| Crystal | Space group | System | Method | ⟨mh*⟩ (HSE06) [m0] | experiment |
|---|---|---|---|---|---|
| cadmium oxide CdO | Fm-3m | - | HSE06 with spin-orbit coupling where it matters, averaged at 300 K | 0.88 | - |
| platinum sulfide PtS | P4_2/mmc | carriers: holes | HSE06 with spin-orbit coupling where it matters, averaged at 300 K, over all directions | 0.57 | - |
| WAs2Te2 | R3m | - | HSE06 with spin-orbit coupling where it matters, averaged at 300 K, over all directions | 0.52 | - |
| Be2N5H3B4F4 | R3 | - | HSE06 with spin-orbit coupling where it matters, averaged at 300 K, over all directions | 0.96 | - |
| aluminum tin niobium oxide AlSn2NbO6 | R3 | - | HSE06 with spin-orbit coupling where it matters, averaged at 300 K, over all directions | 0.51 | - |
| calcium gallium nitride CaGa2N2 | P6_3/mmc | - | HSE06 with spin-orbit coupling where it matters, averaged at 300 K, over all directions | 0.41 | - |
| In2Se3 | P63mc | carriers: both | HSE06 with spin-orbit coupling where it matters, averaged at 300 K, over all directions | 0.79 | - |
| Si8BC8P | P3m1 | - | HSE06 with spin-orbit coupling where it matters, averaged at 300 K, over all directions | 0.69 | - |
| VSbO4 | C2/c | carriers: holes | HSE06 with spin-orbit coupling where it matters, averaged at 300 K, over all directions | 1.05 | - |
| ilmenite-type SnTiO3 | - | - | HSE06 with spin-orbit coupling where it matters, averaged at 300 K, over all directions | 0.49 | - |
| V2BiSbO8 | C2 | carriers: holes | HSE06 with spin-orbit coupling where it matters, averaged at 300 K, over all directions | 1.53 | - |
| lithium rhodium oxide LiRhO2 | Fd-3m | - | HSE06 with spin-orbit coupling where it matters, averaged at 300 K, over all directions | 4.87 | - |
| SnTe | R3m | - | HSE06 with spin-orbit coupling where it matters, averaged at 300 K | 0.07 | SnTe (cubic, Fm-3m): hole mass = 0.09 m_e (second valence band) |
| MgSi5C5 | P3m1 | - | HSE06 with spin-orbit coupling where it matters, averaged at 300 K, over all directions | 0.61 | - |
| manganese aluminum silicide MnAlSi | I4mm | - | HSE06 with spin-orbit coupling where it matters, averaged at 300 K, over all directions | 1.30 | - |
| thallium tin bromide TlSn2Br5 | I4/mcm | carriers: holes | HSE06 with spin-orbit coupling where it matters, averaged at 300 K | 2.04 | - |